With PBEsol, we obtain for AuSc₃ (Pm3̄n) a softest optical mode frequency at q = 0 (negative if unstable) of -106.2 cm^-1.